First-principles data

[LDA (VWN)] CuO (copper oxide) (P4_2/mmc, tetragonal): density of electronic states g(E) within roughly 0.2 eV on either side of the Fermi level = 0.563 states/eV per atom, average vF = 2.938 10⁵ m/s
[AM05] Hf2Ta2CN3 (Pmmm, orthorhombic): density of electronic states g(E) within roughly 0.2 eV on either side of the Fermi level = 0.318 states/eV per atom
[r2SCAN+SOC] TiTa2Ru3 intermetallic (P4/mmm, tetragonal): density of electronic states g(E) within roughly 0.2 eV on either side of the Fermi level = 0.875 states/eV per atom
[HSE12s+SOC] Zr2SbS (R3m, rhombohedral), same cell size and shape as Ti2SbS: density of electronic states g(E) within roughly 0.2 eV on either side of the Fermi level = 0.412 states/eV per atom, average vF = 6.554 10⁵ m/s
[r2SCAN+rVV10] In4BAs5 (R3m, rhombohedral): density of electronic states g(E) within roughly 0.2 eV on either side of the Fermi level = 0.040 states/eV per atom
[LAK] Si2GeC (Cm, monoclinic): density of electronic states g(E) within roughly 0.2 eV on either side of the Fermi level = 0.279 states/eV per atom, average vF = 8.872 10⁵ m/s
[LAK] HfPd2Al intermetallic (P6_3/mmc, hexagonal): density of electronic states g(E) within roughly 0.2 eV on either side of the Fermi level = 0.486 states/eV per atom
[r2SCAN+SOC] CoPdPt2N (cobalt palladium platinum nitride) (P4/mmm, tetragonal): density of electronic states g(E) within roughly 0.2 eV on either side of the Fermi level = 0.754 states/eV per atom, maximum local spin moment = 1.975 Bohr magnetons, largest magnitude of the atomic orbital moment μL = 0.084 Bohr magnetons
[HISS] LaCoIrGe2 (lanthanum cobalt iridium germanide) (I-4m2, tetragonal): density of electronic states g(E) within roughly 0.2 eV on either side of the Fermi level = 0.229 states/eV per atom
[r2SCAN] Ru5Cu intermetallic (P-62m, hexagonal), same cell size and shape as Ru5Pt: density of electronic states g(E) within roughly 0.2 eV on either side of the Fermi level = 0.890 states/eV per atom, ħω_p (directional average) = 4.175 eV, intraband plasma frequency ωp (E ∥ ab) = 4.073 eV, ωp ∥ c = 4.370 eV, ρ0λ averaged over transport directions = 10.37 10⁻¹⁶ Ω m², ρ0λ within the basal plane = 11.01 10⁻¹⁶ Ω m²
[HSE06] CaCuGa6 (P4/mmm): density of electronic states g(E) within roughly 0.2 eV on either side of the Fermi level = 0.189 states/eV per atom
[HSE06] Cu3Au-type MnNi3: density of electronic states g(E) within roughly 0.2 eV on either side of the Fermi level = 0.270 states/eV per atom, spin polarisation in the vicinity of the Fermi level = -41.36 %, maximum local spin moment = 3.949 Bohr magnetons [experiment: ordered moment = 3.15 μB (for Mn, atomically ordered alloy, approximate value)]
[HSE06] Be4ZrTi intermetallic (Immm, orthorhombic), -0.5% (001) biaxial strain: density of electronic states g(E) within roughly 0.2 eV on either side of the Fermi level = 0.366 states/eV per atom, energy difference ΔE with respect to the unstrained lattice = 0.572 meV per atom, mean in-plane stress (negative in compression) = -1.530 GPa
[HISS] Hf4CB3 (P4/mmm, tetragonal): density of electronic states g(E) within roughly 0.2 eV on either side of the Fermi level = 0.291 states/eV per atom
[mBEEF] GeSiC (P3m1, trigonal), -1% axial strain in the [0001] direction: density of electronic states g(E) within roughly 0.2 eV on either side of the Fermi level = 0.169 states/eV per atom
[r2SCAN] YGaH6 (yttrium gallium hydride) (R-3m, rhombohedral): density of electronic states g(E) within roughly 0.2 eV on either side of the Fermi level = 0.068 states/eV per atom
[r2SCAN] Sn2GePb5 (Pm, monoclinic), +4.5% (001) biaxial strain: density of electronic states g(E) within roughly 0.2 eV on either side of the Fermi level = 0.250 states/eV per atom, energy difference ΔE with respect to the unstrained lattice = 29.23 meV per atom, mean in-plane stress (negative in compression) = 2.512 GPa
[TASK] MoP2 (C2/m), +1.5% biaxial strain in the (001) plane: density of electronic states g(E) within roughly 0.2 eV on either side of the Fermi level = 0.242 states/eV per atom
[HSE06] Ti4C3N (P4/mmm): density of electronic states g(E) within roughly 0.2 eV on either side of the Fermi level = 0.190 states/eV per atom
[r2SCAN] LaZnGa intermetallic (P6_3/mmc, hexagonal): density of electronic states g(E) within roughly 0.2 eV on either side of the Fermi level = 0.525 states/eV per atom, ħω_p (directional average) = 2.776 eV, intraband plasma frequency ωp (E ∥ ab) = 3.108 eV, ωp ∥ c = 1.947 eV, ρ0λ averaged over transport directions = 31.37 10⁻¹⁶ Ω m², ρ0λ within the basal plane = 29.58 10⁻¹⁶ Ω m²
[SCAN] L12 PtPd3 (Pm-3m): density of electronic states g(E) within roughly 0.2 eV on either side of the Fermi level = 1.732 states/eV per atom
[SCAN+rVV10] C15 TaV2 (Fd-3m, cubic), -0.8% (111) biaxial strain: density of electronic states g(E) within roughly 0.2 eV on either side of the Fermi level = 1.421 states/eV per atom, energy difference ΔE with respect to the unstrained lattice = 0.393 meV per atom, mean in-plane stress (negative in compression) = -1.028 GPa
[rVV10] Cr3N2 (chromium nitride) (R-3m, rhombohedral): density of electronic states g(E) within roughly 0.2 eV on either side of the Fermi level = 0.795 states/eV per atom
[LDA+SOC] IrRhCdIn intermetallic (F-43m, cubic): density of electronic states g(E) within roughly 0.2 eV on either side of the Fermi level = 0.341 states/eV per atom, average vF = 6.531 10⁵ m/s, modulus of rigidity (Hill average) = 71.80 GPa, VRH Young's modulus = 192.4 GPa, c11 = 249.5 GPa, c12 = 175.5 GPa